Calculated properties

Formula, System, Method, Remark, Result
near-interface oxygen vacancy in a-Al2O3/a-InGaZn4O7, "at a depth of 2.2 Å in amorphous InGaZn4O7 from interface 1, 4-fold coordinated by Zn", r2SCAN meta-GGA, one site in one model; a metastable level in HSE06; the glass itself may hold the carrier; a lower structure may be missing; the same calculation in HSE06 missed its lab check, +2/+1 trap level above the valence band edge of amorphous InGaZn4O7 1.25 eV
near-interface oxygen vacancy in a-HfO2/a-InGaZn4O7, "0.6 Å from interface 1 in a-InGaZn4O7, coordinated by 1 Ga, 1 Hf and 1 Zn", r2SCAN meta-GGA, one site in one model; one charge is only metastable; the glass itself may hold the carrier; not converged with the cell's size; the same calculation in HSE06 missed its lab check, +1/0 trap level above the valence band edge of amorphous InGaZn4O7 1.64 eV